DFT results

With MACE-MPA-0 (machine-learned potential), we obtain for a (110)-oriented tetragonal Mn2TaTi3 surface (space group P4/mmm) (film 8.4 angstroms in thickness) a surface energy per unit area of 2.0 J/m².
Calculations on a (001)-oriented tetragonal ScYN2 surface (space group I41/amd) (film 13.9 angstroms in thickness) with LDA yield a surface energy per unit area of 1.3 J/m².
Calculations on a (11-20)-oriented rhombohedral AuPt2Fe surface (space group R-3m) (film 5.5 angstroms in thickness) with EAM (force field) yield a surface energy per unit area of 2.1 J/m².
Calculations on the (001) surface of theta-Al2O3 (space group C2/m) (10.9 Å film) with MACE-MPA-0 (machine-learned potential) yield a surface energy per unit area of 1.3 J/m². When Al2O3 (phase not stated) is measured, the mean surface energy is 0.905 J/m² (face).